Simulation summary

Within PBEsol ΔSCF on r2SCAN+rVV10 geometries, a surface Ni atom (bonded to 4 Si, and to O of the adsorbate; 0.1 Å above the adsorbate-free surface's top heavy atom) beside intact adsorbed HCOOH on clean (010)-oriented NiSi surface (Pnma convention, b shorter than a and c) (coverage 0.89 per nm²) (remark: its lab check passed, but had no case like this; the thin slab distorts; the surface is metastable, as it has a lower form; its calibration, in a metal, may not carry over) is found to have a Ni 2p3/2 binding energy (referenced to the Fermi level, calibrated to one measured line) of 852.72 eV. Within r2SCAN, an O atom (bonded to 1 Ga and 2 Zn; 3.71 Å from the defect) at interstitial H (charge -1; as a hydroxyl; nearest metals Ga at 2.3 Å, Zn at 2.4 Å, Zn at 2.5 Å, Ga at 2.6 Å and In at 2.8 Å) in amorphous In-Ga-Zn-O (In:Ga:Zn = 1:1:2) (remark: not checked against measurements; a learned potential made the glass; metals trap two of the electrons, and in HSE06 such forms are almost never as stable as charge +1; includes a lasting rearrangement of the glass; without the cell's charged background, about 0.2 eV higher per unit of positive charge; with the core hole its sign may differ) is found to have an initial-state O 1s core-level shift (CLS) from the mean O binding energy in the defect-free film of -0.11 eV and an initial-state O 1s core-level binding energy shift relative to the same atom in the defect-free structure of 0.02 eV. Within PBEsol, (La, Li) co-doped rutile TiO₂ (2 Ti-site La and 2 interstitial Li in 8 f.u.) (lowest arrangement found, stress-free, space group Ima2, the ideal rutile cell's axes a ≤ b) (remark: not checked against measurements) is found to have a lattice parameter a of 4.883 angstrom, a cell length b of 4.883 angstrom, a c-axis lattice constant of 3.303 angstrom, a Vf.u. of 38.93 Å³ and a max. cell-angle deviation from 90° of 8.6 deg. Within r2SCAN-D4//ωB97X-D3(BJ), the gas-phase dissociative ionization e⁻ + LuBr3 → LuBr2 + Br⁺ + 2 e⁻ (remark: not checked against measurements) is found to have a thermochemical reaction threshold ΔE(0 K) of 16.43 eV. Within rev-vdW-DF2, K single atom + V_S(top) in free-standing 1H-TaS₂ monolayer (where it lands from above) is found to have a Bader charge of K of 0.88 e, an atomic moment of potassium by Hirshfeld analysis of 0.00 μ_B, a total spin moment of the cell of 0 μ_B and a nearest-neighbour K–Ta distance of 3.93 angstrom. Within r2SCAN+rVV10, the reaction Si-H + HF → Si-F + H2 of one molecule with one Si-H bond in amorphous SiC:H dielectric whose H atomic fraction is 42% (represented by Si₄₀C₄₄H₆₀) (at one 1.49 Å bond picked for a low transition state, with the attacked Si bonded to H at 1.49, C at 1.85, C at 1.93 and C at 1.97 Å, and the leaving H to 1 Si) (remark: the glass is a bond-switching model) is found to have a computed electronic gap of the cell at k = 0 before the gas molecule enters of 3.07 eV, a computed reactant-state energy gap of the cell at the Gamma point (molecule alongside) of 3.09 eV, a computed band gap Eg at Γ for the transition structure of 3.09 eV and a computed Γ-point band gap of the product supercell of 3.08 eV. the dissociation of adsorbed CH₃C into adsorbed CH₃ and C on Si/Ti-terminated C54 TiSi₂(131) (a < b < c setting) was studied in r2SCAN+rVV10//rev-vdW-DF2 (remark: not checked against measurements; the surface itself rearranges), where its ΔE_rxn (species adsorbed separately) equals 0.48 eV. An ordered monolayer of the sulfonic acid C12H26O3S (R-SO3H → RSO3* + ½ H2, R = dodecyl) on pristine Ru(0001) (3.17 molecules per nm², 1 per cell) was studied in rev-vdW-DF2 (remark: not checked against measurements), where its reaction energy per molecule relative to the uncoated surface and gas-phase molecules (negative = favorable) equals -2.61 eV, its monolayer formation energy per unit area from the uncoated surface and the gas (negative if favourable) equals -8.3 eV/nm² and its substrate workfunction (WF) before SAM deposition equals 5.34 eV.